{"compound": "gaseous MgH(OEt)⁺", "system": "doublet, cation of: ethoxohydridomagnesium", "method": "ωB97X-D3(BJ)", "Mg–H distance (center to ligand) [angstrom]": 1.655, "Mg-O internuclear distance [angstrom]": 1.968, "H–Mg–O interatomic angle [°]": 179}
{"compound": "Si", "system": "point defect S(Si), net spin 1 μB at charge +1 and 0 μB at charge 0", "method": "DD-r2SCAN", "remark": "from an extrapolated curve; such barriers missed their lab check, and real ones can be far lower", "height of the crossing point above the initial-state minimum in the configuration coordinate diagram, electron capture at q = +1 [eV]": 1.34}
{"compound": "hydroxylated (0001) surface of α-Al2O3 with a bridging OH density of 15.3 nm⁻²", "system": "surface O atom (bonded to 2 Al, and to Hf of the adsorbate; level with the adsorbate-free surface's top heavy atom; one of 2 alike) beside the adsorbed product of the step O-H* + O-Hf(NEtMe)3* → (O)2Hf(NEtMe)2* + HNEtMe (earlier: Hf(NEtMe)4 binds at O-H and loses NEtMe as HNEtMe), coverage 0.73 per nm²", "method": "r2SCAN+rVV10", "remark": "the product may have lower forms", "d_min(O–Al) [angstrom]": 1.79, "length of the longest oxygen–aluminum bond [angstrom]": 1.93, "d(O–Hf_ads) [angstrom]": 1.92}
{"compound": "pair of neutral H and Pd atoms in vacuum", "system": "lowest electronic state found, positive if the Pd end is positive", "method": "scalar-relativistic r2SCAN", "electric dipole moment at an internuclear distance of 0.6 Å [D]": 0.79, "electric dipole moment at an internuclear distance of 0.7 Å [D]": 0.86, "electric dipole moment at an internuclear distance of 0.8 Å [D]": 0.93, "electric dipole moment at an internuclear distance of 0.9 Å [D]": 1.03, "electric dipole moment at an internuclear distance of 1 Å [D]": 1.16, "electric dipole moment at an internuclear distance of 1.1 Å [D]": 1.30}
{"compound": "an isolated pair of neutral Al and Cs atoms", "system": "lowest electronic state found, spin-unrestricted", "method": "scalar-relativistic r2SCAN", "⟨S**2⟩ at r = 2 Å": 2.05, "⟨S**2⟩ at r = 2.2 Å": 2.05, "⟨S**2⟩ at r = 2.4 Å": 2.04, "⟨S**2⟩ at r = 2.6 Å": 2.03, "⟨S**2⟩ at r = 2.8 Å": 2.02}
{"compound": "elementary step CH3C(CH)N* + * → CH2C(CH)N* + H* on Mo(111)", "method": "r2SCAN+rVV10//rev-vdW-DF2", "remark": "not checked against measurements", "ΔE of reaction with adsorbates at infinite separation [eV]": -0.01}
{"compound": "melt-quenched amorphous InGaZnO4 (quench rate 270 K/ps)", "system": "O atom (bonded to 2 In and 1 Zn at 1.87 to 2.15 Å), defect-free, quenched sample 5", "method": "DFT-r2SCAN", "remark": "such values missed their lab check; a learned potential made the glass", "C_Q(¹⁷O) [MHz]": 2.67, "electric-field-gradient (EFG) asymmetry η": 0.07}
{"compound": "hydroxylated m-HfO2(-111) with terminal and bridging OH coverages of 2.3 and 2.3 nm⁻²", "system": "O atom (bonded to H and C; donating an H bond to O) of intact adsorbed acetic acid, coverage 0.76 per nm²", "method": "r2SCAN ΔSCF on r2SCAN+rVV10 geometries", "remark": "not checked against measurements; at best metastable, as a reacted form is lower", "O 1s CLS vs. gaseous AcOH (O site bonded to H and C) [eV]": -1.88, "initial-state part of the O 1s shift (relative to O bonded to H and C in gaseous AcOH) [eV]": -0.10, "final-state (screening) part of the O 1s shift (relative to O bonded to H and C in gaseous AcOH) [eV]": -1.78}
{"compound": "the bcc W(110) / FeB-type TiSi(010) junction", "system": "listed from the bottom up, matched at 9:2 surface cells, strained by up to 2.5%, each crystal's close-packed rows turned from the last one's by 4°", "method": "DFT-r2SCAN", "remark": "an idealized interface", "lower tungsten net Bader charge per unit area [e/nm²]": -0.8, "net Bader charge per unit area on the top TiSi [e/nm²]": 0.8}
{"compound": "(101) face of alpha-cristobalite SiO2 carrying 4.9 hydroxyls per square nanometre as single silanols", "system": "surface O atom (bonded to Si, and to Al of the adsorbate; 0.3 Å below the adsorbate-free surface's top heavy atom) beside the adsorbed product of the step O-SiMe3* + [AlMe2(OiPr)]2 → O-Al2Me3(OiPr)2* + SiMe4 (earlier: SiMe3(NMe2) binds at O-H and loses NMe2 as HNMe2), coverage 0.61 per nm²", "method": "r2SCAN on r2SCAN+rVV10 geometries", "remark": "the product may have lower forms", "Bader effective charge of oxygen in the ground state [e]": -1.63, "QTAIM charge of O in the presence of the core hole, including the hole's charge [e]": -0.90}
{"compound": "MoOBr4(ads) → MoBr4(ads) + O(ads) on hexagonal MoSi2(10-11) (Si termination)", "method": "rev-vdW-DF2", "remark": "this method missed its lab check; only an estimate, as no saddle converged; further bonds break past the saddle", "ETS − E(gas-phase reactant) [eV]": -3.06}
{"compound": "free-standing pristine monolayer 1T-HfS2", "method": "HSE06+rVV10 on r2SCAN+rVV10 geometries", "HOMO level (vacuum level = 0) [eV]": -7.04, "ε_LUMO relative to E_vac [eV]": -4.94}
{"compound": "substitutional Br at a site 1.2 Å below the Rh(110) surface", "system": "Br relaxes off the site", "method": "rev-vdW-DF2", "h_Br above the clean-surface top atomic plane [angstrom]": 1.18, "off-site relaxation distance of bromine [angstrom]": 2.38, "Br–Rh nearest-neighbour distance [angstrom]": 2.61, "atoms-in-molecules (AIM) charge of bromine [e]": -0.28, "maximum displacement of the host atoms [angstrom]": 0.04}
{"compound": "the aqueous cleavage of the Ga-As bond of GaCl2(H2O)-AsH2 (a cluster model of GaAs) by HBr", "system": "3 further explicit waters, etchant at 1 mol/L, its parts already together, a path on which the metal first binds the new group", "method": "r2SCAN-D4/SMD//B3LYP-D4", "remark": "this method missed its lab check; includes the metal's uptake of water; the metal may hold too few waters", "free energy of the pre-reaction complex with respect to the isolated reactants at 25 °C [kJ mol⁻¹]": 7.8, "Gibbs energy at 25 °C of the hydrogen-transfer transition state TS1 with respect to the infinitely separated reactants [kJ mol⁻¹]": 33.6, "Gibbs energy of the first intermediate relative to the separated reactants (with the bond whole and no new group other than water on the metal, 25 °C) [kJ/mol]": 15.4, "G_rel(TS2) at 25 °C (Ga–Br bond making, isolated reactants = 0) [kJ mol⁻¹]": 35.0, "Gibbs free energy change at 25 °C from the separated reactants to the second intermediate, with the bond intact and a new non-water ligand on the metal center [kJ mol⁻¹]": 13.8, "G_rel of the product complex (25 °C, reference: infinitely separated reactants) [kJ mol⁻¹]": -16.5}
{"compound": "Si-Si bond-breaking attack of H2F3⁻(aq) on the Si(SiH3)F2-SiH3 cluster model of silicon", "system": "3 further explicit waters, etchant at 1 mol/L, an alternative to the lowest path found, associative path", "method": "ωB97M-V/SMD//B3LYP-D4", "remark": "this method missed its lab check; rough, as a constrained structure stands in for a saddle", "ΔG‡(25 °C, largest rise from reactants or any earlier minimum) [kJ mol⁻¹]": 69.4}
{"compound": "wurtzite AlN with Ca on 4.17% of the cation sites and Hf on 4.17% of the cation sites", "system": "stress-free, one quasi-random Al44Ca2Hf2N48 cell", "method": "HSE06 on r2SCAN+rVV10 geometries", "remark": "this method missed its lab check", "calculated band gap Eg (counting any defect levels) [eV]": 4.8}
{"compound": "Mo3Al", "space_group": "Pm-3n", "system": "Cu on Mo's site", "method": "DFT-r2SCAN", "point-defect relaxation volume from a 216-site supercell calculation [Å3]": -1.5, "separation between the defect atom and its nearest Mo neighbour [angstrom]": 2.53, "QTAIM charge of the Cu defect atom [e]": -0.47}
{"compound": "the gas-phase reaction Si(iPr)F3 → SiHF3 + propene", "method": "ωB97M-V//PBE0-D3(BJ)", "remark": "not checked against measurements", "ΔH‡_298K for a single step [kJ mol⁻¹]": 346.8, "single-step Gibbs free energy barrier at 298 K and 1 bar [kJ mol⁻¹]": 348, "single-step Gibbs free energy barrier at 500 K and 1 bar [kJ mol⁻¹]": 349, "single-step Gibbs free energy barrier at 700 K and 1 bar [kJ mol⁻¹]": 350}
{"compound": "hydroxylated (-111) surface of monoclinic ZrO2, with 4.5 bridging OH groups per nm²", "system": "3-hexyne adsorbed, 1.33 nm² cell", "method": "r2SCAN+rVV10", "remark": "not checked against measurements", "adsorption energy for molecular (undissociated) adsorption, negative if favorable [eV]": -0.81}
{"compound": "a-InGaZnO (In:Ga:Zn = 5:1:3)", "system": "Ga atom (neighbours O at 1.79, 1.84 and 1.84 Å; nearest metal In at 3.01 Å; 2.13 Å from the defect) with the most spin in its sphere at an O vacancy (charge +1; the missing O was bonded to 2 In, 1 Ga and 1 Zn; nearest metals Ga at 2.1 Å, In at 2.2 Å, In at 2.5 Å, Zn at 2.5 Å and In at 3.5 Å)", "method": "DFT-r2SCAN", "remark": "a learned potential made the glass; the structure isn't a minimum in HSE06; it may ionize in a larger cell; this form is never the stable one in HSE06", "local s spin magnetization inside the PAW sphere [electrons]": 0.030, "p spin population ρp inside the atom's PAW sphere [electrons]": 0.041, "d component of the site-projected spin magnetisation (PAW sphere) [electrons]": 0.012}
{"compound": "[Al(C5H7O2)2(H2O)2]+ in aqueous media", "system": "octahedral, singlet, ligand bound by 4 carbonyl O; ligand, in any protonation state: acetylacetonate", "method": "ωB97M-V/SMD//B3LYP-D4 with no outer waters", "HOMO level [eV]": -9.197, "lowest virtual orbital energy εL (possibly a diffuse state) [eV]": 0.301, "implicit-solvent free energy of solvation [kJ mol⁻¹]": -249.3, "dipole moment (origin at the center of mass) [D]": 8.30}
{"compound": "bare W(110)", "system": "ordered monolayer of the sulfonic acid C10H5F17O3S (R-SO3H → RSO3* + ½ H2, R = 1H,1H,2H,2H-perfluorodecyl), 2.36 molecules per nm², 1 per cell", "method": "optB88-vdW on rev-vdW-DF2 geometries", "remark": "this kind of calculation missed its lab check; such changes were mostly too negative; noisy by about 0.05 eV", "work function shift relative to the uncoated surface [eV]": -1.72}
{"compound": "vacancy-compensated Sc-doped HfO2 (monoclinic, P21/c) with 6.25% Sc on cation sites and 1.56% vacancies on O sites", "system": "clamped to the polar phase's (001) plane at +2% biaxial strain, in its own lowest orientation, one quasi-random Hf30Sc2O63 cell", "method": "r2SCAN+rVV10", "average effective coordination number of Sc": 6.1, "average bond length lav of Sc [angstrom]": 2.122, "average effective coordination number of Hf": 6.6, "average bond length lav of Hf [angstrom]": 2.122, "average effective coordination number of O": 3.4, "average bond length lav of O [angstrom]": 2.123}
{"compound": "[Ru(NH3)4(H2O)2]2+ cation in aqueous media", "system": "octahedral, singlet", "method": "ωB97M-V/SMD//B3LYP-D4 with no outer waters", "HOMO level [eV]": -7.688, "lowest virtual orbital energy εL (possibly a diffuse state) [eV]": 0.510, "implicit-solvent free energy of solvation [kJ mol⁻¹]": -823.1, "dipole moment (origin at the center of mass) [D]": 3.29}
{"compound": "gas-phase dissociative electron attachment e⁻ + PGMEA → CH3CHOC(O)CH3 + CH2OMe⁻ (rearranged)", "system": "parent molecule: 1-methoxy-2-propyl acetate", "method": "B2GP-PLYP-D3(BJ)//ωB97X-D3(BJ)", "remark": "not checked against measurements", "thermochemical threshold Eth(0 K) [eV]": 1.73}
{"compound": "lanthanum and niobium co-doped HfO2, monoclinic P21/c polymorph, 6.25% and 6.25% of cation sites respectively", "system": "stress-free, one quasi-random Hf28La2Nb2O64 cell", "method": "DFT-PBEsol", "remark": "not checked against measurements", "pseudocubic lattice parameter, shortest axis [angstrom]": 5.131, "intermediate pseudocubic lattice constant [angstrom]": 5.207, "longest pseudocubic lattice parameter [angstrom]": 5.298}
{"compound": "gaseous IrCp(CO)(PH3)", "method": "PBE0-D3(BJ)", "electric dipole moment [D]": 3.05, "highest occupied molecular orbital (HOMO) energy [eV]": -5.40, "calculated ε_LUMO − ε_HOMO [eV]": 4.81, "vibrational zero-point energy [kJ mol⁻¹]": 318.9, "entropy at 298 K and standard pressure [J/(mol K)]": 419, "harmonic frequency of the strongest IR band [cm⁻¹]": 2058}
{"compound": "bare Ir(111)", "system": "ordered monolayer of the thiol C8H18S (R-SH → RS* + ½ H2, R = octyl), 4.49 molecules per nm², 2 per cell", "method": "rev-vdW-DF2", "remark": "this kind of calculation missed its lab check; such tilts were far too large", "average tilt of the tails away from the perpendicular to the surface [°]": 38}
{"compound": "Mo4 cluster adsorbed on clean AlN(10-10)", "system": "unreacted with the surface", "method": "DFT-PBEsol", "remark": "the same calculation in r2SCAN+rVV10 missed its lab check; the flat form isn't level", "energy of the heaped or upright form less the flat-lying form [eV]": 0.64}
{"compound": "bare ruthenium(0001)", "system": "reaction [C5H14NSi]* + Ru(EtCp)(NC4H4) → EtCp* + [C5H14NSi]Ru(NC4H4)* (Ru(EtCp)(NC4H4) = (ethylcyclopentadienyl)(pyrrolyl)ruthenium) at a full inhibitor layer of (dimethylamino)trimethylsilane (bound by SiMe3(NMe2) → SiC5H14N* + ½ H2; 1.9 per nm²), 1.57 nm² cell, gas at 10 Pa", "method": "transition-state theory on r2SCAN+rVV10", "remark": "not checked against measurements; from a constrained structure, not a true saddle; the final products' energy is unknown; with estimated vibrations", "log₁₀ of the net reaction rate per surface site (s⁻¹) at 150 °C, side reactions ignored": -51.5, "log₁₀ of the net reaction rate per surface site (s⁻¹) at 250 °C, side reactions ignored": -41.7, "log₁₀ of the net reaction rate per surface site (s⁻¹) at 350 °C, side reactions ignored": -35.0}
{"compound": "2L H-MoTe2 (parallel, AbA BcB → AbA CaC sliding)", "system": "under a vertical pressure of 2 GPa, sites lettered from the bottom, anions in capitals", "method": "r2SCAN+rVV10", "remark": "not checked against measurements", "line energy of a shear domain wall in the Frenkel-Kontorova model [eV/nm]": 1.154, "tensile DW energy (FK model) [eV/nm]": 1.857, "tensile soliton width (Frenkel-Kontorova model) [nm]": 4.23}
{"compound": "SiGe (F-43m) with Bi on 6.25% of the Si sites (1.5×10²¹ cm⁻³)", "system": "ordered alloy, periodic array of neutral dopants, at the undoped r2SCAN lattice, no spin-orbit coupling", "method": "HSE06 on r2SCAN geometries", "remark": "not checked against measurements", "CBM-referenced L-valley energy of the dopant-free host [eV]": 0.426, "L-valley energy relative to the conduction band edge (doped minus undoped) [eV]": 0.040}